First-principles data

Q: What does DFT (PBEsol) give for the band of the symmetric C-H stretch of CH3 bonded to Si (3 modes per cell) at the reacting site before the step O-SiMe3* + ZnEt2 → O-ZnEt* + SiMe3Et (earlier: SiMe3(NMe2) binds at O-H and loses NMe2 as HNMe2) on α-cristobalite SiO2(101) with 4.9 single silanols per nm² (1.6 nm² cell) (remark: not checked against measurements)?
A: The IR intensity per cell from the dynamic dipole normal to the surface is 1.6 km/mol.